Calculated properties

LiCuGa$_{2}$SeS$_{3}$ [No. 1] / HSE06 / mean distance from S to its 4 nearest neighbours 2.333 Å